Calculated properties

compound & symmetry & functional & bulk modulus B$_{0}$ [GPa] \\
\hline
Hg1 Ni2 Sc3 & #123 & PBEsol & 106 \\